Computed values

r²SCAN+U+rVV10 run on NaMn4O8 (C2/m) finished: mass per unit volume = 3.86 g/cm3
DFT-PBE run on orthorhombic Rb2Pt3S4 (#69) finished: mass per unit volume = 6.14 g/cm3, energy relative to the most stable decomposition products = -12 meV/atom, cohesive energy (E_coh) = 4.11 eV/atom
DFT-r2SCAN run on tetragonal Ce3PaSc2 (#141) finished: modulus of rigidity (G) = 25.2 GPa, modulus of elasticity = 63 GPa
DFT-r2SCAN run on tetragonal K3Mo4O12 (#123) finished: mass per unit volume = 4.90 g/cm3, energy relative to the most stable decomposition products = 27 meV/atom, cohesive energy (E_coh) = 5.31 eV/atom, D(EF) = 0.20 per eV per atom
DFT-r2SCAN run on monoclinic Cu7Mn2O8 (#12) finished: mass per unit volume = 5.46 g/cm3, cohesive energy (E_coh) = 4.37 eV/atom, D(EF) = 0.19 per eV per atom
DD-r²SCANH with spin-orbit coupling run on orthorhombic HgCl2 (#62) finished: DD-r²SCANH direct–fundamental gap difference Eg,dir − Eg = 0.00 eV
DFT-r2SCAN run on triclinic Hf3Ta2O11 (#2) finished: computed Eg^dir = 3.55 eV
DFT-r2SCAN run on monoclinic MnCr2O5 (#15) finished: computed VBM–CBM gap = 0.55 eV
r²SCAN+U run on hexagonal NaMnCl3 (#188) finished: formation energy = -1.76 eV/atom [experiment: NaMnCl3 (R-3): formation enthalpy = -214.5 kcal/mol, or -1.86 eV/atom (298 K, solution calorimetry)]
DFT-PBE run on cubic K2TlBi (#225) finished: mass per unit volume = 5.36 g/cm3, energy relative to the most stable decomposition products = 58 meV/atom, cohesive energy (E_coh) = 1.81 eV/atom
DFT-r2SCAN run on tetragonal Ta14Re2PdSe2 (#139) finished: formation energy = -0.30 eV/atom
r²SCAN+rVV10 run on trigonal AcC9 (#164) finished: formation energy = -0.09 eV/atom